orthorhombic MgRh2Si (001) surface (Cmcm), 10.5 Å film by r2SCAN+rVV10 => work function Φ 4.0 eV
tetragonal ordered Hf0.5Zr0.5TaSi (100) surface (I4mm), 5.7 Å film by r2SCAN+SOC => work function Φ 4.0 eV